Computed values

Q: What does r²SCAN give for In5GaTe8 in I-4 (at 1.5 GPa)?
A: The density of states within about 0.4 eV of the Fermi energy is 0.257 states/eV per atom.

Task: estimate the PBEsol result for Fe2GaLa in P6_3/mmc (spins ferromagnetic).
Answer: density of states within about 0.4 eV of the Fermi energy 0.978 states/eV per atom, spin polarisation of the electronic states near the Fermi level -5.14 % and maximum spin magnetic moment on a single atom 1.196 μ_B

Q: What does r²SCAN give for Co2Al5 in P63/mmc (-0.8% biaxial strain in the (11-20) plane)?
A: The density of states within about 0.4 eV of the Fermi energy is 0.254 states/eV per atom, the energy relative to the unstrained structure is 1.622 meV per atom and the average in-plane normal stress (+ tensile, − compressive) is -2.396 GPa.

Q: What does optPBE-vdW give for In5Zn in Pmma (on the lattice of Mg5Zn)?
A: The density of states within about 0.4 eV of the Fermi energy is 0.453 states/eV per atom.

Q: What does PBEsol give for magnetite (Fe3O4) (+3% shear strain between [110] and [001])?
A: The density of states within about 0.4 eV of the Fermi energy is 0.507 states/eV per atom, the spin polarisation of the electronic states near the Fermi level is -67.05 %, the maximum spin magnetic moment on a single atom is 3.517 μ_B, the energy relative to the unstrained structure is 1.718 meV per atom and the shear stress is 1.850 GPa.
Experiment gives unstrained Fe3O4 (Fd-3m) an ordered moment of 3.82 μB (single crystal, for Fe, 298 K, A (tetrahedral) site, 1.2% Ti, room temperature uncertain).

Task: estimate the PBEsol result for Hf4In5Pt2 in P2/m.
Answer: density of states within about 0.4 eV of the Fermi energy 0.499 states/eV per atom

Task: estimate the HSE06 result for PdSn in P2_1/m.
Answer: density of states within about 0.4 eV of the Fermi energy 0.295 states/eV per atom

Q: What does r2SCAN+D3(BJ) give for Ba2SrAu3In9 in Fmm2?
A: The density of states within about 0.4 eV of the Fermi energy is 0.394 states/eV per atom.

Task: estimate the HSE06 result for Al6IrNiTi4 in Imm2.
Answer: density of states within about 0.4 eV of the Fermi energy 0.477 states/eV per atom

Q: What does PBEsol give for paramontroseite O2V?
A: The density of states within about 0.4 eV of the Fermi energy is 0.512 states/eV per atom, the spin polarisation of the electronic states near the Fermi level is 85.88 % and the maximum spin magnetic moment on a single atom is 0.772 μ_B.

Task: estimate the HISS result for Al9NiRu2Ti4 in P4mm.
Answer: density of states within about 0.4 eV of the Fermi energy 0.449 states/eV per atom

Q: What does MVS give for C8H4As2 in P2_1/c (remark: doubtful)?
A: The density of states within about 0.4 eV of the Fermi energy is 0.023 states/eV per atom.

Task: estimate the PBEsol+SOC result for Re2S7SeSn2 in P3m1.
Answer: density of states within about 0.4 eV of the Fermi energy 0.481 states/eV per atom, maximum spin magnetic moment on a single atom 0.758 μ_B and max. abs. orbital moment on a single atom 0.222 μ_B

Task: estimate the OFR2 result for Ti5Co6Ni in Immm (+2.25% shear strain between [010] and [100]).
Answer: density of states within about 0.4 eV of the Fermi energy 0.785 states/eV per atom

Task: estimate the PBEsol result for Cl12MoRb2W in R-3m (+4.5% biaxial strain in the (0001) plane, other dimensions held) (remark: doubtful: the average over energy may be far from the value at the Fermi level itself, and can even change the other way).
Answer: density of states within about 0.4 eV of the Fermi energy 0.565 states/eV per atom

Task: estimate the mBEEF result for CoFe2Ga4Ir4Ni3Ti2 in Fmm2.
Answer: density of states within about 0.4 eV of the Fermi energy 0.445 states/eV per atom, spin polarisation of the electronic states near the Fermi level -2.14 % and maximum spin magnetic moment on a single atom 2.931 μ_B

Task: estimate the PBEsol result for C6VZr5 in C2/m (-2.25% biaxial strain in the (001) plane, other dimensions held).
Answer: density of states within about 0.4 eV of the Fermi energy 0.271 states/eV per atom, energy relative to the unstrained structure 24.87 meV per atom and average in-plane normal stress (+ tensile, − compressive) -14.72 GPa

Task: estimate the r²SCAN result for FePt6Cu in I4/mmm.
Answer: density of states within about 0.4 eV of the Fermi energy 0.868 states/eV per atom and maximum spin magnetic moment on a single atom 3.472 μ_B

Q: What does PBEsol give for C2Hf5N4Ti in C2/m?
A: The density of states within about 0.4 eV of the Fermi energy is 0.277 states/eV per atom.

Task: estimate the PBEsol result for Ba2MnSe4 in I4/mmm (remark: not the ground state; doubtful: it relaxed to a cell whose proportions differ from the given one's by over 8%).
Answer: density of states within about 0.4 eV of the Fermi energy 0.612 states/eV per atom and maximum spin magnetic moment on a single atom 2.957 μ_B

Q: What does r²SCAN give for AgFeSe4Sn in Imma (-1% biaxial strain in the (001) plane)?
A: The density of states within about 0.4 eV of the Fermi energy is 0.279 states/eV per atom, the spin polarisation of the electronic states near the Fermi level is -37.31 % and the maximum spin magnetic moment on a single atom is 1.170 μ_B.

Q: What does TM give for S3SeSnV in P3m1?
A: The density of states within about 0.4 eV of the Fermi energy is 0.440 states/eV per atom, the spin polarisation of the electronic states near the Fermi level is 18.13 % and the maximum spin magnetic moment on a single atom is 1.214 μ_B.

Task: estimate the r2SCAN+D3(BJ) result for C18H10Cl2As2O4 in P2_1/c.
Answer: density of states within about 0.4 eV of the Fermi energy 0.070 states/eV per atom

Task: estimate the BEEF-vdW result for Cu2FeGaO4 in P-6m2.
Answer: density of states within about 0.4 eV of the Fermi energy 0.383 states/eV per atom, spin polarisation of the electronic states near the Fermi level -20.36 % and maximum spin magnetic moment on a single atom 3.856 μ_B

Task: estimate the SOGGA result for C3GeSn10 in R3m.
Answer: density of states within about 0.4 eV of the Fermi energy 0.371 states/eV per atom

Task: estimate the r²SCAN result for Ni9TiYZr in R3m (-1% biaxial strain in the (0001) plane).
Answer: density of states within about 0.4 eV of the Fermi energy 1.014 states/eV per atom, energy relative to the unstrained structure 2.752 meV per atom and average in-plane normal stress (+ tensile, − compressive) -3.566 GPa

Q: What does r2SCAN+D3(BJ) give for Mo2NbSe8W in P3m1?
A: The density of states within about 0.4 eV of the Fermi energy is 0.221 states/eV per atom, the G_VRH is 33.79 GPa, the Young's modulus (Voigt–Reuss–Hill average) is 83.16 GPa, the C11 is 180.1 GPa, the C12 is 47.92 GPa and the C13 is 11.14 GPa.

Q: What does r²SCAN give for Cu3GeS4 in Pmn2_1?
A: The density of states within about 0.4 eV of the Fermi energy is 0.518 states/eV per atom.

Task: estimate the r²SCAN result for C2UV in Pnma.
Answer: density of states within about 0.4 eV of the Fermi energy 0.937 states/eV per atom

Task: estimate the PBEsol result for Ge3TaZr4 in I4/mcm.
Answer: density of states within about 0.4 eV of the Fermi energy 0.661 states/eV per atom

Task: estimate the vdW-DF result for C4MoSi3 in Pmm2 (Pmm2 order).
Answer: density of states within about 0.4 eV of the Fermi energy 0.305 states/eV per atom

Q: What does rVV10 give for HfMoN6Zr4 in Pm?
A: The density of states within about 0.4 eV of the Fermi energy is 0.334 states/eV per atom.